Computed values

- Zr₂PdMn₃Al₂ in P3m1: GGA-PBEsol electronic density of states near the Fermi level (within about 0.2 eV) 1.053 states/eV per atom, spin polarisation of the electronic states near the Fermi level -28.26 %, maximum spin magnetic moment on a single atom 2.925 Bohr magnetons